Calculated properties

Task: estimate the GGA-PBEsol result for the (101) face of Nb<sub>2</sub>Co<sub>2</sub>In (P4/mbm) (4.2 Å film).
Answer: density of states within about 0.2 eV of the Fermi energy 0.924 states/eV per atom

Q: What does LDA give for TiMo<sub>2</sub>SiC<sub>4</sub> (P3m1)?
A: The density of states within about 0.2 eV of the Fermi energy is 0.268 states/eV per atom.

Task: estimate the r²SCAN result for the (10-10) face of HfNb<sub>2</sub>C<sub>3</sub> (P-3m1) (8.3 Å film).
Answer: density of states within about 0.2 eV of the Fermi energy 0.352 states/eV per atom

Q: What does HSE give for Y<sub>3</sub>PtIn<sub>3</sub>Sn<sub>2</sub> (P-62m)?
A: The density of states within about 0.2 eV of the Fermi energy is 0.480 states/eV per atom.

Task: estimate the r2SCAN+D3(BJ)-ATM result for the (001) face of Sc<sub>2</sub>O (I4<sub>1</sub>/amd) (12.0 Å film).
Answer: density of states within about 0.2 eV of the Fermi energy 0.710 states/eV per atom

Q: What does r2SCAN+rVV10 give for the (110) face of RuNi<sub>2</sub>Ga<sub>3</sub> (P4/mmm) (8.5 Å film)?
A: The density of states within about 0.2 eV of the Fermi energy is 0.413 states/eV per atom.

Task: estimate the WC result for the (100) face of LiVF<sub>4</sub> (Cmmm) (9.6 Å film).
Answer: density of states within about 0.2 eV of the Fermi energy 0.678 states/eV per atom, degree of spin polarisation around E<sub>F</sub> 100 % and largest atomic spin magnetic moment 2.089 μ_B

Task: estimate the HSE result for the (010) face of SrRhZn (Pnma) (9.0 Å film).
Answer: density of states within about 0.2 eV of the Fermi energy 0.311 states/eV per atom

Task: estimate the optPBE-vdW result for a film with its surfaces parallel to the (101) planes of NiCuIn<sub>4</sub> (about 7 Å thick ({111} on the underlying cubic axes), with Sn for the outermost In).
Answer: density of states within about 0.2 eV of the Fermi energy 0.496 states/eV per atom

Q: What does r²SCAN give for the (110) face of FePt<sub>4</sub>Zn (P4/mmm) (7.7 Å film)?
A: The density of states within about 0.2 eV of the Fermi energy is 0.610 states/eV per atom, the degree of spin polarisation around E<sub>F</sub> is -17.27 % and the largest atomic spin magnetic moment is 3.438 μ_B.

Q: What does GGA-PBEsol give for a film with its surfaces parallel to the (100) planes of Ta<sub>3</sub>V<sub>2</sub>C<sub>5</sub> (about 9 Å thick ({211} on the underlying cubic axes), with Hf for the outermost Ta)?
A: The density of states within about 0.2 eV of the Fermi energy is 0.509 states/eV per atom.

Q: What does GGA-PBEsol give for the (101) face of TiCo<sub>5</sub>Al<sub>4</sub> (P4/mmm) (11.2 Å film)?
A: The density of states within about 0.2 eV of the Fermi energy is 0.647 states/eV per atom, the degree of spin polarisation around E<sub>F</sub> is -3.61 % and the largest atomic spin magnetic moment is 1.264 μ_B.

Task: estimate the GGA-PBEsol result for Ag<sub>3</sub>Zn<sub>3</sub>Ga<sub>2</sub> (C2/m).
Answer: density of states within about 0.2 eV of the Fermi energy 0.272 states/eV per atom

Q: What does MS-PBEl give for the (110) face of Nb<sub>4</sub>N<sub>5</sub> (I4/m) (19.3 Å film)?
A: The density of states within about 0.2 eV of the Fermi energy is 0.199 states/eV per atom.

Q: What does v2-sregTM give for the (0001) face of MgAg<sub>4</sub>Al<sub>2</sub> (R-3m) (6.9 Å film)?
A: The density of states within about 0.2 eV of the Fermi energy is 0.294 states/eV per atom.

Task: estimate the BEEF-vdW result for the (010) face of HfCoSi<sub>3</sub> (Cmmm) (10.2 Å film).
Answer: density of states within about 0.2 eV of the Fermi energy 0.782 states/eV per atom